DFT results

formula; symmetry; functional; result
Hf4V2C3S3; C2/c, No. 15; r2SCAN; "average Bader volume of Hf 11.8 Å^3; average Bader volume of V 9.6 Å^3; average Bader volume of C 13.6 Å^3; average Bader volume of S 19.9 Å^3"
C13H17BrCl2N2OPtS; P-1; r²SCAN+rVV10; "average Bader volume of Br 35.7 Å^3; average Bader volume of Cl 31.9 Å^3"
La3SbS5Cl2; Cc, No. 9; r²SCAN+rVV10; "average Bader volume of La 20.6 Å^3; average Bader volume of Sb 21.1 Å^3; average Bader volume of S 27.4 Å^3; average Bader volume of Cl 29.2 Å^3"
beta-Ni3Sb; Fm-3m; r2SCAN; "average Bader volume of Ni 11.3 Å^3; average Bader volume of Sb 16.6 Å^3"
Ba2Ga4Al; P2_1/m, No. 11; r2SCAN; "average Bader volume of Ba 27.4 Å^3; average Bader volume of Ga 25.7 Å^3; average Bader volume of Al 22.1 Å^3"
Hf3Fe4As4; Pm, No. 6; r2SCAN; "average Bader volume of Hf 14.0 Å^3; average Bader volume of Fe 13.0 Å^3; average Bader volume of As 21.8 Å^3"
AgHgI; Pm, No. 6; r²SCAN+rVV10; "average Bader volume of Ag 20.7 Å^3; average Bader volume of Hg 30.2 Å^3; average Bader volume of I 38.6 Å^3"
Mg2Pt4Al3; Cmce, No. 64; r2SCAN; "average Bader volume of Mg 6.1 Å^3; average Bader volume of Pt 29.4 Å^3; average Bader volume of Al 5.8 Å^3"
IrB3; P6_3/mmc, No. 194; r2SCAN; "average Bader volume of Ir 14.4 Å^3; average Bader volume of B 6.6 Å^3"
LiMg4Fe2H13; P6_3/mmc, No. 194; r2SCAN; "average Bader volume of Li 3.8 Å^3; average Bader volume of Mg 5.4 Å^3; average Bader volume of Fe 11.6 Å^3; average Bader volume of H 8.2 Å^3"
MgZr2Rh; P4mm, No. 99; r2SCAN; "average Bader volume of Mg 7.1 Å^3; average Bader volume of Zr 21.9 Å^3; average Bader volume of Rh 27.8 Å^3"
LaCu2Al3; Cmcm, No. 63; r2SCAN; "average Bader volume of La 24.3 Å^3; average Bader volume of Cu 20.3 Å^3; average Bader volume of Al 14.1 Å^3"